First-principles data

Formula & Space group & Case & Theory & Remark & Result \\
\hline
MoTaC & C2/m & H interstitial & r2SCAN meta-GGA & in a cell of 12 atoms & binding energy for single-H insertion 0.00 eV; partial atomic volume of a single added H atom 2.4 Å³ \\
Mn$_2$RaAs$_2$ & I4/mmm & H interstitial & r2SCAN meta-GGA & - & binding energy for single-H insertion -0.86 eV; partial atomic volume of a single added H atom 1.1 Å³; total magnetic moment of the cell with one extra H atom relative to the pristine cell 1 μ_B \\
Ga$_4$Ti$_2$Tb & I4/mmm & H interstitial & r2SCAN meta-GGA & 4f moments left out & binding energy for single-H insertion 0.15 eV; partial atomic volume of a single added H atom 0.1 Å³; total magnetic moment of the cell with one extra H atom relative to the pristine cell 10.10 μ_B \\
AuCu3-type Pd$_3$Y & - & H interstitial & r2SCAN meta-GGA & - & binding energy for single-H insertion 0.32 eV; partial atomic volume of a single added H atom 2.1 Å³; total magnetic moment of the cell with one extra H atom relative to the pristine cell 0.00 μ_B \\